First-principles data

| compound | space group | case | theory | remark | result |
|---|---|---|---|---|---|
| 4H-CSi | - | Cl–H defect pair (Cl_C–H_i), polytype: 4H, charge: -1, symmetry: C1 (almost Cs) | r2SCAN | - | d_min(H–Si) at the defect 1.492 Å; net integrated spin magnetization 1 μ_B |
| theta-Al2O3 | - | Al vacancy, charge 0, spin 3/2, on the Al site with 4 O at a mean 1.77 Å, about C2 symmetry, nucleus: O with 3 Al at 1.75 to 1.85 Å, 2.7 Å from the atom with the most spin, mean of 2 alike | DD-PBE0 on HSE06 geometries | the ground state is unsure | Fermi contact hyperfine coupling a_iso of ¹⁷O -1.68 MHz; A_dip(¹⁷O) (A∥ = A_iso + 2A_dip) -1.05 MHz; ¹⁷O C_Q 3.72 MHz; spin density integrated over the atom's Voronoi cell 0.017 electrons |
| unsupported (101) thin film of polar orthorhombic HfO2 (space group Pmn21) with a thickness of 2 metal-atom layers | - | planes indexed in a 3.4 Å × 5.1 Å × 3.8 Å cell, no surface passivation, +/− faces refer to the polarization as cleaved | HSE06 on r²SCAN+rVV10 geometries | not checked against measurements; the film left that phase as it relaxed, and what it became depends on the search | surface excess energy per unit area relative to the parent crystal, averaged over both sides 1.169 J m-2; energy with respect to the bulk monoclinic (P21/c) phase 1088.9 meV per cation; electron potential energy in vacuum outside the positive polar surface minus that outside the negative one 0.00 eV |
| gas-phase ion-pair formation e⁻ + Mg(iPr-amd)2 → Mg(iPr-amd)⁺ + iPr-amd⁻ + e⁻ | - | iPr-amd: N,N'-diisopropylacetamidinato | ωB97M-V//ωB97X-D3(BJ) | not checked against measurements | 0 K thermochemical limit for the reaction 8.33 eV |
| N2 adsorbed on Al/Rh-terminated RhAl(110) | - | - | rev-vdW-DF2 | - | ΔZPVE on adsorption 0.06 eV; net Bader charge of the adsorbate -0.20 e; adsorption-induced work function change at a coverage of one adsorbate per 1.01 nm² 0.00 eV; ω_max of the adsorbate (harmonic) 2177 cm^-1 |
| rupture of the Ge–Si bond of Ge(SiH3)(OH)2-SiH3 (a molecular model of SiGe) on water attack assisted by 1,2-diaminoethane in aqueous medium | - | 3 extra explicit H2O, [etchant] = 1 M, associative pathway | LC-ωPBE-D3(BJ)/SMD//B3LYP-D4 | this method missed its lab check; ωB97M-V's barriers for Ge and SiGe are far above those from measured etch rates | overall free-energy barrier ΔG‡ (25 °C, largest climb from the reactants or any earlier minimum) 103.2 kJ mol⁻¹; log10 of the per-bond transition state theory rate in s⁻¹ at 25 °C in 1 M etchant -5.3 |
| interstitial H in amorphous In-Zn oxide (In:Zn = 1:1) | - | mean over sites | DD-PBE0 + transition-state theory with r²SCAN prefactors | a learned potential made the glass; not checked against measurements; in r2SCAN it would probably ionise first at some sites; a larger cell would probably lower r2SCAN's barrier at some sites | lg(k/s⁻¹) for the lowest-barrier H jump from metal to metal at 100 °C in charge state -1 2.2; lg(k/s⁻¹) for the lowest-barrier H jump from metal to metal at 250 °C in charge state -1 5.3; lg(k/s⁻¹) for the lowest-barrier H jump from metal to metal at 400 °C in charge state -1 7.0 |
| adsorbed Au cluster of size n = 4 on Ir(111) | - | energetically best mounded or standing shape | r²SCAN+rVV10 | - | shortest Au-Au distance in the cluster 2.68 Å; min. distance to a surface iridium atom 2.64 Å; overall charge state of the cluster from Bader charge analysis -0.21 e; net spin magnetization of the cluster by Hirshfeld partitioning 0.0 μ_B; E_adh (vs. isolated cluster at its as-adsorbed geometry, positive if bound) 8.62 eV |
| dissociative attachment of a free electron to SiHBrI (gas phase, products SiHI⁻ and Br) | - | - | PBE0-D3(BJ)//ωB97X-D3(BJ) | not checked against measurements | 0 K thermochemical limit for the reaction 1.24 eV |
| elementary step SiF* + H* → HF* + Si* on Mo3Si(110) with Si termination | - | - | optB88-vdW//rev-vdW-DF2 | not checked against measurements | reaction energy at infinite separation of the adsorbed species 1.01 eV |
| β-Ga2O3 | C2/m | Au on Ga's site, in its lowest form at each charge | r2SCAN | not checked against measurements | V_rel (q = 0) 8.8 Å³; formation energy sensitivity to equibiaxial tensile strain in the (001) plane for the defect with charge 0, ∂E_form/∂ε -151 meV/%; slope of defect formation energy vs. axial tensile strain, uniaxial stress in the [100] direction, q = 0 15 meV/% |
| isolated neutral Zn–Hf diatomic system | - | classical trajectories on the repulsive branch of the lowest potential curve found, at the stated c.m. energy | scalar-relativistic MP2 | not checked against measurements; less sure, as one determinant describes the pair poorly | transport cross section at 100 eV 4.29 Å² |
| gaseous GaHI | - | name: hydridoiodogallium | r²SCAN-D4//ωB97X-D3(BJ) | not checked against measurements; probably a little low, as the bonds to iodine come out too short | VEA 1.43 eV; vertical photodetachment energy of the anion 2.40 eV |
| hydroxylated α-cristobalite SiO2(101) (single silanols, 4.9 OH/nm²) | - | O atom (in C2H6AlO3; bonded to O and C; accepting an H bond from O) of the adsorbed product of the step O-AlMe2* + O3 → O-AlMe(CH2-OOOH)* (earlier: AlMe3 monomer binds at O-H and loses Me as CH4), at a coverage of 0.61/nm² | PBEsol ΔSCF on r²SCAN+rVV10 geometries | not checked against measurements; the product may have lower forms | O 1s core-level shift (CLS) from O bonded to O in the free O3 molecule -2.54 eV |
| Ru | P63/mmc | under (11-22)[11-2-3] shear, all other stress components relaxed | r2SCAN | - | interatomic distance of the Ru-Ru neighbours stretched most by the load at 0% strain in shear 2.704 Å; interatomic distance of the Ru-Ru neighbours stretched most by the load at 1.4% strain in shear 2.722 Å; interatomic distance of the Ru-Ru neighbours stretched most by the load at 3.5% strain in shear 2.752 Å; interatomic distance of the Ru-Ru neighbours stretched most by the load at 7% strain in shear 2.806 Å; interatomic distance of the Ru-Ru neighbours stretched most by the load at 10.5% strain in shear 2.866 Å; interatomic distance of the Ru-Ru neighbours stretched most by the load at 14% strain in shear 2.933 Å |
| isolated neutral Ba–Lu diatomic system | - | ΔE = E_pair − ΣE_atom, lowest electronic state identified | scalar-relativistic MP2 | not checked against measurements | energy relative to the separated atoms at R = 0.4 Å 8449.2 eV; energy relative to the separated atoms at R = 0.7 Å 1281.3 eV; energy relative to the separated atoms at R = 0.8 Å 756.3 eV; energy relative to the separated atoms at R = 0.9 Å 468.7 eV; energy relative to the separated atoms at R = 1 Å 300.8 eV; energy relative to the separated atoms at R = 1.1 Å 196.6 eV |
| Si0.5Ge0.5(100)-(2×1), with one H on each dimer atom | - | etch step (*Ge)Ge(OH)3 + H2O(g) → *GeH + Ge(OH)4(g) (H2O breaking the last Ge-Ge back bond; once the site has reacted with 2 H2O), 1.22 nm² cell | r²SCAN+rVV10 | one random arrangement of the alloy | new Ge–H bond length in the product 1.53 Å |
| adsorbate-free β-Si3N4(0001) | - | surface N atom (bonded to H and 2 Si; 0.3 Å below the adsorbate-free surface's top heavy atom) beside reacted H2S (split into SH (on Si) and H (on N)), at a coverage of 0.67/nm² | HSE06 ΔSCF on r²SCAN+rVV10 geometries | its lab check passed, but had no case like this; the surface is metastable, as it has a lower form; other products may be lower | N 1s binding energy (referenced to the vacuum level of the adsorbate-free surface, calibrated to one measured line) 403.32 eV; N 1s chemical shift referenced to the substrate's own N 1s line 0.66 eV |
| the gas-phase ion-pair formation e⁻ + Sc(SiMe3)Cl2 → Sc(SiMe3)Cl⁺ (rearranged) + Cl⁻ + e⁻ | - | - | ωB97M-V//ωB97X-D3(BJ) | not checked against measurements | 0 K thermochemical limit for the reaction 7.49 eV |
| H interstitial in an amorphous Ga-Zn mixed oxide (Ga:Zn = 5:1 by moles of metal) | - | defect charge -1, H bridging Zn and Ga at 1.70 and 1.73 Å respectively, H to nearest O 2.35 Å | r2SCAN | a learned potential made the glass; this method's wavenumbers just missed their lab check | highest-frequency H vibrational mode (harmonic) 1596 cm^-1; H Bader charge -0.49 e |
| Co(CH2CHCH2)(CO)2 + H2O → CoH(CH2CHCH2)(OH)(CO)2 (gas phase, oxidative addition) | - | - | ωB97M-V//ωB97X-D3(BJ) | - | Eckart tunneling coefficient of the highest-lying transition state at 100 °C 2; Eckart tunneling coefficient of the highest-lying transition state at 200 °C 1.5; Eckart tunneling coefficient of the highest-lying transition state at 300 °C 1.3; Eckart tunneling coefficient of the highest-lying transition state at 400 °C 1.2 |
| formation of TiN* and I* from adsorbed TiNI on (100)-oriented TiN with N/Ti surface termination | - | - | rev-vdW-DF2 | this method puts whole depositions too far uphill | reaction energy at infinite separation of the adsorbed species 0.95 eV |
| gas-phase ion-pair formation e⁻ + Hf(OEt) → Hf⁺ + OEt⁻ + e⁻ | - | - | CCSD(T)//ωB97X-D3(BJ) | not checked against measurements; an atom's spin-orbit lowering may be too small | 0 K thermochemical limit for the reaction 10.11 eV |
| isolated neutral Na–Hg diatomic system | - | energetically most favorable electronic state identified | scalar-relativistic r²SCAN | - | highest occupied molecular orbital (HOMO) energy at r = 1.2 Å -3.34 eV; highest occupied molecular orbital (HOMO) energy at r = 1.3 Å -2.98 eV; highest occupied molecular orbital (HOMO) energy at r = 1.4 Å -2.97 eV; highest occupied molecular orbital (HOMO) energy at r = 1.5 Å -2.89 eV; highest occupied molecular orbital (HOMO) energy at r = 1.6 Å -2.84 eV; highest occupied molecular orbital (HOMO) energy at r = 1.8 Å -2.81 eV |